Calculated properties

## monoclinic (P21/c) Hf0.5Zr0.5O2 with La on 6.25% of the cation sites and compensating vacancies on 1.56% of the O sites, clamped to the polar phase's (001) plane at +3% biaxial strain, in its own lowest orientation, one quasi-random Hf15Zr15La2O63 cell
r²SCAN+rVV10 results
effective coordination number of La: 6.1
mean bond length around La: 2.361 Å
effective coordination number of Hf: 6.5
mean bond length around Hf: 2.131 Å
effective coordination number of Zr: 6.5
mean bond length around Zr: 2.143 Å

## ZrO2 (polar orthorhombic Pca2₁) doped with La on 6.25% of the cation sublattice and charge-balanced by vacancies on 1.56% of O sites, (001) thin film under +2% biaxial strain, one quasirandom Zr30La2O63 supercell
r²SCAN+rVV10 results
effective coordination number of La: 6.6
mean bond length around La: 2.411 Å
effective coordination number of Zr: 6.4
mean bond length around Zr: 2.152 Å
effective coordination number of O: 3.2
mean bond length around O: 2.158 Å